Relaxed structures from a DFT study of C on Se's site in Zn4SeS3 (P-43m)

They can include metastable forms and reference structures, such as a clean host or a free molecule. Learned potentials proposed many of the starting structures, and made any amorphous part.

A periodic cell (CS18Se5Zn24, charge +2), relaxed in HSE06 with forces of up to 0.22 eV/Å left:
48
Lattice="-5.4591 -5.4591 5.4591 -5.4591 5.4591 5.4591 -5.4591 0 -10.9182" pbc="T T T"
Zn -9.25 3.81 -7.072
Zn -6.915 1.202 -6.911
Zn -9.654 -1.56 -6.659
S -8.074 -2.775 -5.474
Se -5.369 0.009 -5.507
S -8.105 2.683 -5.486
Se -10.972 -0.03 -5.334
Zn -6.749 -1.383 -4.091
Zn -9.574 1.488 -4.038
Zn -9.113 -4.049 -3.94
S -11.308 -3.524 -3.551
S -10.976 2.977 -2.946
S -8.108 0.06 -2.824
S -13.621 0.049 -2.656
S -2.642 0.008 -2.698
Zn -12.135 1.549 -1.545
Zn -9.514 4.003 -1.469
Zn -4.022 -1.384 -1.408
Zn -6.8 1.439 -1.413
Zn -9.035 -1.077 -1.112
Se -10.852 0.035 -0.085
S -8.078 -2.816 -0.031
Se -5.489 -0.026 -0.005
S -8.159 2.735 -0.035
Zn -1.756 -0.783 1.168
Zn -12.188 -1.436 1.317
Zn -9.43 -4.097 1.4
Zn -6.805 -1.465 1.416
Zn -9.446 1.405 1.397
Zn -6.878 4.078 1.365
Zn -4.338 1.285 1.668
S -10.838 -2.765 2.685
S -5.413 -2.795 2.726
S -8.104 -0.017 2.733
S -10.841 2.734 2.71
S -13.471 -0.103 2.755
S -5.573 2.812 2.876
S -3.028 -0.093 2.978
Zn -9.51 -1.383 3.916
Zn -6.529 -4.246 4.042
Zn -12.124 1.343 4.058
Zn -6.886 1.394 4.19
Se -10.761 -0.08 5.499
S -8.137 2.842 5.504
S -8.204 -3.099 5.8
C -6.762 -4.327 5.998
Zn -9.42 1.455 6.838
Zn -6.997 -1.379 6.857

A periodic cell (CS18Se5Zn24, charge +4), relaxed in DD-RSH-CAM with forces of up to 0.11 eV/Å left:
48
Lattice="-5.4591 -5.4591 5.4591 -5.4591 5.4591 5.4591 -5.4591 0 -10.9182" pbc="T T T"
Zn -7.094 -1.615 -9.251
Zn -9.299 3.81 -7.052
Zn -9.608 -1.52 -6.752
Zn -7.131 1.101 -6.553
S -8.057 -2.661 -5.453
Se -5.346 0.022 -5.503
Se -10.925 -0.04 -5.366
S -8.187 2.753 -5.395
Zn -9.119 -4.115 -4.117
Zn -6.673 -1.387 -4.024
Zn -9.522 1.382 -4.015
Zn -12.482 -1.018 -3.892
S -11.371 -3.426 -3.834
S -2.68 -0.087 -2.783
S -8.079 0.022 -2.806
S -10.851 2.788 -2.751
S -13.759 0.189 -2.476
Zn -4.018 -1.421 -1.417
Zn -6.779 1.418 -1.423
Zn -9.435 4.05 -1.4
Zn -12.144 1.481 -1.328
Zn -9.047 -1.13 -1.126
S -8.15 2.682 -0.052
S -8.05 -2.828 -0.025
Se -10.841 -0.056 -0.042
Se -5.419 -0.029 -0.043
Zn -6.841 4.01 1.301
Zn -9.421 -4.062 1.38
Zn -12.176 -1.449 1.399
Zn -6.776 -1.448 1.373
Zn -9.44 1.376 1.383
Zn -4.293 1.262 1.575
S -10.82 -2.789 2.697
S -5.424 -2.781 2.724
S -13.535 -0.07 2.716
S -8.064 -0.018 2.689
S -10.817 2.679 2.719
S -2.856 -0.069 2.813
S -5.527 2.761 2.812
Zn -6.722 -4.277 3.844
Zn -9.509 -1.334 3.852
Zn -12.159 1.335 4.037
Zn -6.851 1.347 4.127
Se -10.789 -0.096 5.455
S -8.142 2.747 5.458
C -6.856 -3.597 5.725
S -8.269 -2.614 5.768
Zn -9.514 1.42 6.798

A periodic cell (CS18Se5Zn24, charge +3, net moment 1 μB), relaxed in DD-RSH-CAM:
48
Lattice="-5.4591 -5.4591 5.4591 -5.4591 5.4591 5.4591 -5.4591 0 -10.9182" pbc="T T T"
Zn -9.278 3.81 -7.068
Zn -6.945 1.209 -6.918
S -8.082 -2.697 -5.456
Se -5.378 0.045 -5.543
S -8.089 2.697 -5.501
Se -10.92 -0.023 -5.392
Zn -6.705 -1.362 -4.081
Zn -9.482 1.417 -4.102
Zn -9.177 -3.999 -3.98
Zn -12.396 -1.089 -3.891
S -11.379 -3.353 -3.571
S -8.085 0.048 -2.823
S -10.848 2.812 -2.811
S -2.671 -0.03 -2.728
S -13.721 0.17 -2.527
Zn -4.038 -1.392 -1.417
Zn -6.779 1.437 -1.428
Zn -12.149 1.496 -1.373
Zn -9.444 4.057 -1.399
Zn -9.037 -1.112 -1.137
S -8.064 -2.839 -0.052
Se -10.838 -0.032 -0.063
Se -5.462 -0.03 -0.026
S -8.154 2.695 -0.033
Zn -6.864 4.047 1.342
Zn -9.438 -4.078 1.378
Zn -12.178 -1.457 1.355
Zn -6.794 -1.476 1.389
Zn -9.446 1.372 1.4
Zn -1.661 -1.58 1.61
Zn -4.293 1.306 1.556
S -10.811 -2.765 2.701
S -5.455 -2.822 2.736
S -13.535 -0.082 2.689
S -8.1 -0.052 2.705
S -10.837 2.711 2.696
S -2.926 -0.12 2.799
S -5.558 2.778 2.842
Zn -6.682 -4.281 4.006
Zn -9.418 -1.444 3.975
Zn -12.151 1.32 4.011
Zn -6.876 1.334 4.117
Zn -4.174 -1.543 4.168
Se -10.803 -0.111 5.441
S -8.186 2.726 5.44
C -6.843 -3.737 5.9
S -8.272 -2.676 5.86
Zn -9.535 1.396 6.805

A periodic cell (CS18Se5Zn24, charge +2, net moment 2 μB), relaxed in DD-RSH-CAM with forces of up to 0.12 eV/Å left:
48
Lattice="-5.4591 -5.4591 5.4591 -5.4591 5.4591 5.4591 -5.4591 0 -10.9182" pbc="T T T"
Zn -7.011 1.168 -6.779
S -8.084 -2.734 -5.536
Se -5.37 0.025 -5.48
S -8.148 2.739 -5.482
Se -10.915 -0.025 -5.425
C -11.354 -4.642 -4.631
Zn -9.184 -4.269 -4.286
Zn -6.761 -1.408 -4.087
Zn -9.534 1.428 -4.07
S -11.286 -3.441 -3.437
S -10.872 2.893 -2.863
S -8.122 0.034 -2.816
S -13.62 0.038 -2.718
S -2.652 0.004 -2.592
Zn -12.181 1.5 -1.54
Zn -4.05 -1.408 -1.367
Zn -6.808 1.421 -1.393
Zn -9.454 4.056 -1.419
Zn -9.095 -1.117 -1.12
Se -10.883 0.036 -0.091
S -8.132 -2.802 0.032
Se -5.527 -0.077 0.031
S -8.146 2.748 -0.007
Zn -12.191 -1.428 1.342
Zn -1.355 -1.114 1.355
Zn -9.468 1.412 1.391
Zn -4.221 1.385 1.424
Zn -6.869 4.137 1.398
Zn -9.446 -4.096 1.49
Zn -6.831 -1.493 1.527
S -10.891 -2.751 2.703
S -13.535 -0.062 2.689
S -2.911 -0.057 2.749
S -8.166 0.005 2.746
S -10.867 2.728 2.714
S -5.539 2.774 2.785
S -5.508 -2.888 2.877
Zn -9.584 -1.345 4.004
Zn -12.249 1.406 4.028
Zn -4.136 -1.497 4.091
Zn -6.894 1.405 4.137
Zn -6.852 -4.131 4.359
S -8.394 -2.743 5.443
Se -10.882 0.052 5.485
S -8.107 2.841 5.532
Zn -7.071 -1.329 6.66
Zn -9.502 1.486 6.864
Zn -9.294 -1.62 9.266

A periodic cell (CS18Se5Zn24, charge +1, net moment 1 μB), relaxed in DD-RSH-CAM:
48
Lattice="-5.4591 -5.4591 5.4591 -5.4591 5.4591 5.4591 -5.4591 0 -10.9182" pbc="T T T"
Zn -6.805 1.209 -6.877
Zn -9.711 4.158 -6.594
S -8.078 -2.666 -5.617
S -8.165 2.653 -5.583
Se -10.842 -0.021 -5.479
Se -5.485 -0.013 -5.271
Zn -9.608 -4.202 -4.982
Zn -6.903 -1.472 -3.975
Zn -9.472 1.402 -4.047
Zn -3.986 1.345 -3.896
S -10.866 2.862 -2.894
S -8.206 -0.025 -2.694
S -5.492 2.714 -2.676
S -8.813 -4.823 -2.607
S -10.292 -3.329 -2.616
S -2.663 -0.016 -2.582
Zn -12.249 1.488 -1.626
Zn -4.077 -1.425 -1.366
Zn -6.917 -3.954 -1.291
Zn -9.396 -1.451 -1.31
Zn -6.904 1.373 -1.328
Zn -9.665 4.109 -1.345
Se -10.933 0.028 -0.109
S -8.235 2.791 -0.026
Se -5.457 0.009 0.05
S -8.17 -2.699 0.198
Zn -11.998 -1.752 1.038
Zn -9.526 1.404 1.383
Zn -6.886 4.065 1.449
Zn -6.79 -1.373 1.534
Zn -4.077 1.456 1.459
S -2.627 -0.008 2.571
S -8.2 0.041 2.744
S -5.481 -2.781 2.845
S -10.942 2.679 2.763
S -5.454 2.78 2.784
Zn -3.982 -1.357 3.907
Zn -9.548 -1.352 4.036
Zn -6.848 1.43 4.071
Zn -6.71 -4.219 4.388
S -8.232 -2.736 5.431
Se -10.984 0.002 5.449
C -5.471 5.396 5.352
S -8.208 2.698 5.481
Zn -6.704 4.234 6.44
Zn -7.198 -1.069 6.553
Zn -9.586 1.426 6.891
S -8.256 -0.005 8.248

A periodic cell (CS18Se5Zn24, net moment 2 μB), relaxed in DD-RSH-CAM:
48
Lattice="-5.4591 -5.4591 5.4591 -5.4591 5.4591 5.4591 -5.4591 0 -10.9182" pbc="T T T"
Zn -6.861 1.419 -6.893
S -8.182 -2.766 -5.51
Se -5.472 0.006 -5.465
S -8.166 2.779 -5.48
Zn -9.532 -4.272 -4.31
Zn -6.883 -1.413 -4.079
Zn -9.516 1.442 -4.089
Zn -12.304 -1.423 -4.042
S -10.863 -2.856 -2.856
S -10.928 2.884 -2.876
S -8.201 0.007 -2.751
S -13.628 0.006 -2.716
S -2.728 -0.013 -2.665
S -5.441 2.708 -2.711
Zn -9.517 -1.47 -1.469
Zn -12.254 1.488 -1.517
Zn -6.873 -4.084 -1.425
Zn -4.124 -1.403 -1.39
Zn -6.862 1.372 -1.374
Zn -9.519 4.076 -1.425
Zn -14.993 -1.127 -1.161
Se -10.902 0.002 -0.093
S -8.188 -2.754 -0.003
S -8.188 2.745 -0.001
Se -5.475 0.002 0.088
Zn -1.382 -1.126 1.16
Zn -9.503 -4.084 1.42
Zn -12.252 -1.404 1.385
Zn -9.515 1.372 1.371
Zn -6.856 4.077 1.422
Zn -6.859 -1.471 1.466
Zn -4.122 1.488 1.511
S -13.649 -0.014 2.66
S -8.174 0.008 2.747
S -2.746 0.006 2.71
S -10.935 2.708 2.706
S -5.514 -2.858 2.853
S -5.448 2.882 2.87
Zn -4.074 -1.423 4.035
Zn -9.495 -1.412 4.074
Zn -6.859 1.443 4.085
Zn -6.846 -4.275 4.313
C -5.458 5.439 5.449
S -8.197 -2.763 5.503
Se -10.903 0.008 5.461
Se -5.458 -0.003 5.457
S -8.207 2.782 5.475
Zn -9.514 1.421 6.89

A periodic cell (CS18Se5Zn24, charge -2), relaxed in DD-RSH-CAM:
48
Lattice="-5.4591 -5.4591 5.4591 -5.4591 5.4591 5.4591 -5.4591 0 -10.9182" pbc="T T T"
S -8.154 -0.018 -8.219
Zn -6.895 1.436 -6.887
Se -5.468 0.012 -5.463
S -8.223 2.76 -5.485
S -8.225 -2.76 -5.447
Zn -9.804 -4.314 -4.341
Zn -6.886 -1.426 -4.095
Zn -9.531 1.435 -4.07
S -10.901 -2.762 -2.769
S -10.945 2.762 -2.767
S -5.457 -2.724 -2.731
S -8.19 -0.003 -2.735
S -2.696 0.024 -2.699
Zn -6.88 -4.084 -1.427
Zn -9.544 -1.43 -1.432
Zn -4.018 -1.399 -1.394
Zn -12.351 1.438 -1.445
Zn -6.854 1.392 -1.394
Zn -9.531 4.065 -1.444
Zn -15.246 -1.115 -1.124
S -8.187 -2.728 -0.002
Se -10.927 0.003 -0.022
Se -5.448 0.005 0.016
S -8.187 2.745 -0.003
Zn -1.131 -1.111 1.123
Zn -9.497 -4.083 1.422
Zn -12.36 -1.398 1.39
Zn -6.829 -1.43 1.429
Zn -9.521 1.392 1.388
Zn -4.027 1.438 1.442
Zn -6.844 4.066 1.44
S -10.918 -2.723 2.725
S -13.681 0.024 2.694
S -8.186 -0.003 2.728
S -5.475 -2.764 2.764
S -5.431 2.763 2.764
Zn -4.03 -1.408 4.025
Zn -9.489 -1.425 4.091
Zn -6.846 1.434 4.067
Zn -6.58 -4.32 4.338
S -8.152 -2.762 5.442
C -5.459 -5.454 5.457
Se -10.908 0.013 5.458
Se -5.457 -0.014 5.458
S -8.152 2.76 5.479
Zn -6.889 -1.407 6.889
Zn -9.48 1.437 6.883
S -8.222 -0.019 8.216

A periodic cell (CS18Se5Zn24, charge -1, net moment 1 μB), relaxed in DD-RSH-CAM:
48
Lattice="-5.4591 -5.4591 5.4591 -5.4591 5.4591 5.4591 -5.4591 0 -10.9182" pbc="T T T"
Zn -6.922 1.471 -6.852
Se -5.515 0.007 -5.461
S -8.254 2.842 -5.49
S -8.253 -2.831 -5.439
Zn -9.686 -4.434 -4.215
Zn -12.31 -1.456 -4.064
Zn -6.922 -1.447 -4.09
Zn -9.543 1.469 -4.087
S -10.891 -2.827 -2.789
S -8.214 0.013 -2.759
S -10.95 2.845 -2.804
S -2.739 -0.022 -2.739
S -5.451 2.723 -2.723
Zn -9.537 -1.445 -1.457
Zn -12.31 1.472 -1.466
Zn -6.856 -4.077 -1.399
Zn -4.07 -1.403 -1.393
Zn -6.859 1.369 -1.396
Zn -9.538 4.059 -1.396
Se -10.919 0.004 -0.056
S -8.19 -2.734 0
S -8.189 2.72 -0.001
Se -5.461 0 0.052
Zn -1.245 -0.987 1.239
Zn -9.525 -4.078 1.398
Zn -12.312 -1.401 1.389
Zn -9.52 1.369 1.396
Zn -6.841 4.06 1.396
Zn -6.842 -1.448 1.459
Zn -4.071 1.47 1.462
S -13.642 -0.022 2.738
S -10.93 2.722 2.719
S -5.489 -2.831 2.791
S -8.166 0.013 2.758
S -2.758 0.01 2.754
S -5.429 2.84 2.798
Zn -4.067 -1.457 4.06
Zn -9.461 -1.445 4.087
Zn -6.836 1.468 4.085
Zn -6.705 -4.434 4.225
S -8.129 -2.828 5.436
C -5.454 -5.444 5.452
Se -10.864 0.01 5.46
Se -5.459 -0.007 5.457
S -8.123 2.846 5.486
Zn -9.456 1.473 6.852
S -8.161 0.009 8.159
Zn -9.673 -0.993 9.674

A periodic cell (CS18Se5Zn24, charge +2), relaxed in DD-RSH-CAM with forces of up to 0.13 eV/Å left:
48
Lattice="-5.4591 -5.4591 5.4591 -5.4591 5.4591 5.4591 -5.4591 0 -10.9182" pbc="T T T"
Zn -9.284 3.832 -7.044
Zn -6.917 1.218 -6.915
Zn -9.665 -1.549 -6.652
S -8.084 -2.77 -5.468
Se -5.374 0.018 -5.515
S -8.097 2.709 -5.481
Se -10.994 -0.037 -5.327
Zn -6.752 -1.374 -4.099
Zn -9.58 1.5 -4.067
Zn -9.109 -4.061 -3.941
S -11.308 -3.512 -3.549
S -10.976 3.017 -2.971
S -8.124 0.07 -2.84
S -2.638 0.014 -2.697
S -13.639 0.069 -2.63
Zn -12.144 1.576 -1.559
Zn -9.513 4.018 -1.462
Zn -4.03 -1.381 -1.416
Zn -6.797 1.442 -1.433
Zn -9.048 -1.097 -1.138
S -8.073 -2.831 -0.051
Se -10.857 0.029 -0.121
Se -5.496 -0.025 -0.017
S -8.166 2.724 -0.037
Zn -1.712 -0.797 1.199
Zn -12.161 -1.427 1.323
Zn -6.879 4.084 1.349
Zn -9.428 -4.103 1.394
Zn -6.813 -1.46 1.401
Zn -9.455 1.377 1.394
Zn -4.359 1.28 1.664
S -10.811 -2.76 2.69
S -5.426 -2.784 2.728
S -8.114 -0.038 2.742
S -10.847 2.726 2.7
S -13.466 -0.107 2.755
S -5.591 2.817 2.878
S -3.034 -0.082 2.973
Zn -6.527 -4.259 4.036
Zn -9.406 -1.491 4.001
Zn -12.095 1.309 4.063
Zn -6.905 1.387 4.185
Se -10.724 -0.115 5.494
S -8.151 2.85 5.502
S -8.195 -3.096 5.81
C -6.763 -4.3 6.015
Zn -9.433 1.458 6.836
Zn -6.994 -1.371 6.902
